First-principles data

Cu(111) (bare) versus SiOCH, represented by methylated amorphous SiO2 with 2.8 Si–CH3 and 1.4 OH per nm², initial uptake of RuO4 after the inhibitor pyridine (100 Pa; a full layer wherever it stays), precursor at 10 Pa / transition-state theory on rev-vdW-DF2//r²SCAN+rVV10 (no better than guessing on published processes) (remark: this method missed its lab check on sticking probabilities; first steps on ideal surfaces, not a film's selectivity; one patch of a glass that a learned potential made; the slab may have a lower form; this approach missed its lab check on selectivity; uptake on Cu(111) is rough; uptake on SiOCH may be too low) / orders of magnitude by which uptake on Cu(111) is faster than on SiOCH at 150 °C 13.8 / orders of magnitude by which uptake on Cu(111) is faster than on SiOCH at 250 °C 11.9 / orders of magnitude by which uptake on Cu(111) is faster than on SiOCH at 350 °C 10.6